First-principles data

L12 Rh3Ta; PBEsol + Boltzmann transport (remark: the same calculation in r2SCAN missed its lab check); electron mean free path λ at 295 K, from the ρλ product and the phonon-limited resistivity 12.2 nm; current-weighted electron mean free path at 295 K 14.3 nm
slab model of the monoclinic Hf0.5Zr0.5O2 (011) surface (P21/c, free-standing, 8 cation layers), Hf and Zr occupying alternate planes, 1×2 surface unit cell, adsorbate-free; r2SCAN+rVV10 (remark: not checked against measurements); effective coordination number (ECN) in cation layer 1 from the surface, top and bottom averaged 5.25; effective coordination number (ECN) in cation layer 2 from the surface, top and bottom averaged 6.45; effective coordination number (ECN) in cation layer 3 from the surface, top and bottom averaged 6.8; effective coordination number (ECN) in cation layer 4 from the surface, top and bottom averaged 6.8
an isolated pair of neutral B and I atoms, lowest electronic state found, spin-unrestricted; scalar-relativistic r2SCAN (remark: the basis may hold a barely bound electron too tightly); number of excess majority-spin electrons at a distance of 0.15 Å 2
Si-terminated NbSi2(10-12) slab with one S atom substituted for Si in its uppermost atomic plane; RPBE on rescaled rev-vdW-DF2 geometries (remark: the same calculation in rev-vdW-DF2 missed its lab check on pure metals); S-for-Si substitutional energy with μ(S) = E(H2S, gas) − E(H2, gas) and μ(Si) = E(solid Si) per atom -0.84 eV; segregation energy ΔE_seg referenced to a like site 4.1 Å beneath the surface (negative values favour this site) -1.77 eV
SiF4 adsorbed on bare θ-TaN(0001), ending in Ta, coverage 1.12 per nm², intact; rev-vdW-DF2 (remark: the same calculation in r2SCAN+rVV10 missed its lab check; the surface is metastable, as it has a lower form; at best metastable, as a reacted form is lower in r2SCAN+rVV10); ΔE_ads (negative means binding) -0.94 eV
the gas-phase reaction Al(hfac)(CH3)2 → Al(hfac)(CH2) + CH4, hfac: hexafluoroacetylacetonate; RPBE//PBE0-D3(BJ) (remark: not checked against measurements; a ground state's spin is unsure); Δ_rH(298 K) 211.9 kJ mol⁻¹
diffusion of the Ti self-interstitial along the (113) twin boundary in C54 TiSi2, axes ordered a < b < c; r²SCAN (remark: not checked against measurements; a path might leave an antisite behind; may depend on the cell's width); migration energy along [1-10] 1.81 eV; migration energy in the plane, orthogonal to [1-10] 2.71 eV; lowest-direction migration energy relative to bulk 0.73 eV; migration barrier in the easiest direction minus the bulk's, plus the segregation energy -2.42 eV
a-SiO2 with OH:Si = 1:6 (Si36O75H6 cell), one H2 molecule, permeation bottleneck of one glass cell, within a ring comprising 10 silicon and 10 oxygen atoms, nearest atom of the undisturbed matrix 1.65 Å from the centre, shortest contact 2.01 Å, H to H; rev-vdW-DF2 on r2SCAN+rVV10 geometries (remark: not checked against measurements; the glass is a bond-switching model); energy barrier for permeation from the gas phase to the highest saddle point on the most favourable path through the glass 0.48 eV; percolation barrier for diffusion through the glass, measured from the deepest site 0.61 eV
AlAu in P21/m, monoclinic, Au-on-Al antisite (Au_{Al}), Al site at Wyckoff position 2e, nearest neighbor is Au at 2.59 Å, cell angle β = 92°; PBEsol + dilute-defect thermodynamics (remark: not checked against measurements); low-temperature effective formation energy at exact stoichiometry 0.96 eV
F_O in amorphous In-Ga-Zn-O (In:Ga:Zn = 1:2:1), O site with initial bond lengths O–Ga = 1.95 and 1.98 Å, O–Zn = 2.03 Å, O–In = 2.16 Å; HSE (remark: a learned potential made the glass; not checked against measurements; one site in one model; includes a lasting rearrangement of the glass); incorporation energy of ½F2 into the O vacancy (initial charge 0, final charge +1, Fermi energy at the CBM, negative if exothermic) -4.32 eV; incorporation energy of ½F2 into the O vacancy (initial charge +2, final charge +1, Fermi energy at the CBM, negative if exothermic) -4.75 eV
amorphous phase of In-Ga-Zn-O with 5:1:3 cation stoichiometry, Zn atom (neighbours O at 1.92, 1.95 and 1.98 Å; H at 1.74 Å; nearest metal In at 3.21 Å; 1.74 Å from the defect) at an O vacancy holding two H (charge 0; as two H on metals; the missing O was bonded to 3 In and 1 Zn; nearest metals In at 2.0 Å, In at 2.5 Å, Zn at 2.5 Å, In at 2.7 Å and In at 2.8 Å); HSE06 on r2SCAN geometries (remark: such values missed their lab check; a learned potential made the glass; includes a lasting rearrangement of the glass; the sign means little, as η is near 1); ⁶⁷Zn C_Q -15.4 MHz; electric-field-gradient (EFG) asymmetry η 0.85
amorphous HfO2 with 6.7×10¹⁴ OH/cm², reaction Hf(NMe2)4 → HfC8H24N4(H)* (in which the surface's O-H bond parts, with what it took from the surface in brackets; Hf(NMe2)4 = tetrakis(dimethylamido)hafnium) at a full inhibitor layer of acetylacetone (enol) (bound by Hacac + OH* → C5H7O2* + H2O; 3.3 per nm²), less one molecule per cell,, surface cell area 1.19 nm²; rev-vdW-DF2//r2SCAN+rVV10 (remark: not checked against measurements; one patch of a glass that a learned potential made); ΔE_rxn (separated reactants → adsorbed products) -0.46 eV
the gas-phase dissociative ionization e⁻ + LaOBr → LaBr + O⁺ + 2 e⁻; ωB97M-V//ωB97X-D3(BJ) (remark: not checked against measurements; a ground state's spin is unsure; spin-contaminated); thermochemical threshold E_th(0 K) 21.45 eV
free pair of neutral phosphorus and vanadium atoms, lowest state found, impact parameter b = 0, vs. E_cm; scalar-relativistic MP2 (remark: not checked against measurements); distance of closest approach at 3000 eV 0.2954 Å
clean (0001) facet of Ru, (cyclopentadienyl)tris(dimethylamido)hafnium adsorbed on a full inhibitor layer of iodoethane (bound by EtI → C2H4* + I* + ½ H2; 2.5 per nm²), at a gas pressure of 10 Pa, in a 1.57 nm² simulation cell; transition-state theory on rev-vdW-DF2//r2SCAN+rVV10 (remark: not checked against measurements; with estimated vibrations); log10 of the equilibrium site occupancy (fraction of sites) by the intact molecule at 250 °C, neglecting reactions -8.9
dissociation of adsorbed HF into F* and H* on Ir(111) at a F precoverage of 13.6 nm⁻², supercell area of 1.03 nm²; harmonic transition-state theory on r2SCAN+rVV10//rev-vdW-DF2 (remark: the same calculation in rev-vdW-DF2 missed its lab check on clean surfaces' barriers; only an estimate, as no saddle converged; may be too fast, as any rise to the separated fragments isn't counted; a reactant or product has no intact minimum); log10 k_b (s⁻¹ per site, unit coverages) at 300 °C 4.0
amorphous Al2O3 with 7.2×10¹⁴ OH/cm², reaction [C6H5O]* + MoCl5 → Cl* + [C6H5O]MoCl4 at a full inhibitor layer of phenol (bound by phenol + OH* → C6H5O* + H2O; 3.6 per nm²), less one molecule per cell,, at a gas pressure of 10 Pa, in a 1.11 nm² simulation cell; transition-state theory on rev-vdW-DF2//r2SCAN+rVV10 (remark: not checked against measurements; from a constrained structure, not a true saddle; one patch of a glass that a learned potential made; the products lie above the transition state; the slab has a lower form; with estimated vibrations); Arrhenius activation energy of the reaction from the adsorbed state at 400 °C 0.95 eV; log10 of the rate constant from the adsorbed state in s⁻¹ at 400 °C 6.1; lg of the reactive collision probability at the surface at 400 °C -3.2
the aqueous oxidation of the Si-Si bond of Si(SiH3)(OH)2-SiH3 (a cluster model of silicon) by H2O2 with NH3, 3 further explicit waters, etchant at 1 mol/L, its parts already together, multistep oxidation; LC-ωPBE-D3(BJ)/SMD//B3LYP-D4 (remark: this method missed its lab check; the change with temperature is unreliable); common logarithm of the transition-state theory (TST) rate per bond per second with 1 molar pre-associated etchant at 80 °C 2.1
gas-phase dissociation SnMe3(OH) → SnMe3 + OH; r2SCAN-D4//ωB97X-D3(BJ) (remark: not checked against measurements); energy required to break the bond at T = 0 K 3.94 eV
Lu,Ta-codoped polar orthorhombic Hf0.5Zr0.5O2 (Pca2₁) with 3.12% Lu and 3.12% Ta on the cation sites, no applied stress, one quasirandom Hf15Zr15LuTaO64 supercell, single-domain homogeneous reversal, Pbcm-mediated, O crossing from one side of the cation planes to the other; r2SCAN+rVV10 (remark: this method missed its lab check; real films switch at far lower fields); theoretical intrinsic coercivity from the steepest slope of the polarization-reversal path, forward 16.0 MV/cm; intrinsic switching field from the maximum slope of the energy path, backward 16.1 MV/cm
beta-silicon nitride in P63/m, hexagonal, C–vacancy defect pair (C_{N}–V_{N}), charge 0, Cs symmetry, atom: the defect's C, with 3 Si as neighbours; r²SCAN; highest local vibrational mode (LVM) frequency with only this atom allowed to move 1091 cm-1; second-highest vibrational wavenumber from the single-atom partial Hessian (all other atoms frozen) 930 cm-1; Einstein wavenumber along the softest principal axis (all other atoms fixed) 400 cm-1
rhombohedral bismuth telluride, F interstitial (F_{i}); r2SCAN+rVV10; nearest-neighbour distance d_NN of F (neighbour: Bi), charge +1 2.25 Å
Nb at the bcc Mo Σ9 (221)[1-10] symmetric tilt GB, X_Mo substitutional at the GB, distance to GB plane 2.7 Å, one X atom per 0.89 nm²; r²SCAN (remark: this method missed its lab check); ΔE_seg (bulk Mo substitutional reference, negative = exothermic segregation) 0.00 eV
gaseous Ta(NEt2), name: (diethylamido)tantalum; r2SCAN-D4//ωB97X-D3(BJ) (remark: not checked against measurements); VEA 0.17 eV; adiabatic electron affinity (EA_a) 0.22 eV; VDE of the anion 0.30 eV